DFT results

Task: estimate the PBE0 result for Si2AsPCl2 (P21).
Answer: computed band gap E_g 3.85 eV

Task: estimate the r2SCAN meta-GGA result for G-phase Sc6Ni16Si7 (remark: the magnetic order is undecided).
Answer: maximum on-site magnetic moment 0.04 μB, J_s 0.03 T, absolute spin polarisation at the Fermi level 3 % and E(lowest non-FM order) − E(FM) 3 meV per magnetic atom

Q: What does r2SCAN meta-GGA give for Zn5S3F4 (P-4m2)?
A: The ε_elec from r2SCAN is 3.90.

Q: What does r2SCAN meta-GGA give for TiMn2Co4Sb3 (P42/nmc) (remark: the magnetic order is undecided)?
A: The magnetic moment is 0.93 μB/atom.

Task: estimate the the study of a defect (r2SCAN, against HSE06's band edges, with one trapped carrier's self-interaction removed) result for an In-for-Sn substitution (InSn) in BaSnO2 (P21/c).
Answer: defect formation energy E_f (E_F at midgap, most favorable chemical potentials) 0.58 eV

Q: What does r2SCAN+rVV10 give for KZr5N5 (P4/nmm)?
A: The computed band gap E_g is 0.00 eV.

Task: estimate the a fit to the RPA's screening (on r2SCAN's bands) result for V2W8Mo2O35 (P1).
Answer: screening wavenumber 1.30 Å⁻¹

Q: What does HSE06 hybrid DFT give for Sc2V4O9 (P-3c1)?
A: The computed band gap E_g is 2.55 eV.

Task: estimate the r2SCAN meta-GGA result for ZrTi7N8 (Fm-3m).
Answer: magnetic moment 0.00 μB/atom

Q: What does r2SCAN meta-GGA give for Ra4TiO6 (C2/m)?
A: The K_0 is 73 GPa.

Q: What does r2SCAN meta-GGA give for Zr3TiIn4Si6Te2 (Amm2)?
A: The E_form is -0.54 eV atom⁻¹.

Q: What does r2SCAN meta-GGA give for Na7O2(PO4) (P213)?
A: The magnetic moment is 0.00 μB/atom.

Q: What does DFT (PBEsol) give for CoNb2O3 (P4/mmm)?
A: The modulus of rigidity is 118 GPa and the E-modulus is 305 GPa.

Task: estimate the r2SCAN+rVV10 result for Cs2ZnSnS4 (C2).
Answer: magnetic moment 0.00 μB/atom

Q: What does r2SCAN meta-GGA give for Cs2Pd6B3 (P-3)?
A: The volume is 29.6 Å3/atom.

Task: estimate the r2SCAN meta-GGA result for Pt6Sb (P63/m).
Answer: magnetic moment 0.00 μB/atom